Simulation summary

## Al2 C2 Ta1 Ti3 in P3m1, #156
SG4 results
average DOS within approximately ±0.2 eV of the Fermi level: 0.362 states/eV per atom

## Hf4 Ir1 Ru3 in I4/mmm, #139, (100) face, 6.8 Å film
HSE06 results
average DOS within approximately ±0.2 eV of the Fermi level: 0.460 states/eV per atom

## La1 Rh1 Si2 in P21/m, #11, (100) face, 8.8 Å film
PBEsol results
average DOS within approximately ±0.2 eV of the Fermi level: 0.501 states/eV per atom

## Au1 La2 Si2 Zn1 in P-6m2, #187, (11-20) face, 4.3 Å film
HSE06 results
average DOS within approximately ±0.2 eV of the Fermi level: 0.724 states/eV per atom

## BaFeSi3 in I4mm, (100) surface, 8.5 Å film
HISS results
average DOS within approximately ±0.2 eV of the Fermi level: 0.158 states/eV per atom
spin polarization ratio near the Fermi energy: 27.52 %
largest on-site spin moment: 2.793 μ_B

## Ag3 Sc1 Zn2 in P63/mmc, #194, (10-10) face, 7.7 Å film
PBEsol results
average DOS within approximately ±0.2 eV of the Fermi level: 0.570 states/eV per atom

## Au3 Hf2 Pd1 in P4mm, #99, (110) face, 4.9 Å film
HSE06 results
average DOS within approximately ±0.2 eV of the Fermi level: 0.541 states/eV per atom

## Al3 La3 Rh1 Sn2 in P-62m, #189, (10-10) face, 12.9 Å film
optPBE-vdW results
average DOS within approximately ±0.2 eV of the Fermi level: 0.609 states/eV per atom